Computed values

## cubic TcCoAlSi [F$\bar{4}$3m]
anisotropic Eliashberg theory in PBEsol results
superconducting temperature by anisotropic Eliashberg theory: 0.0 K

## trigonal Li$_{2}$ThN$_{2}$ [P$\bar{3}$m1]
an optimally tuned hybrid with spin-orbit coupling results
theoretical band gap: 3.25 eV